| crystal | space group | system | theory | electronic density of states near the Fermi level (within about 0.2 eV) [states/eV per atom] |
|---|---|---|---|---|
| NbAu2 | P6/mmm | (10-10) surface, 4.0 Å film | WC | 1.294 |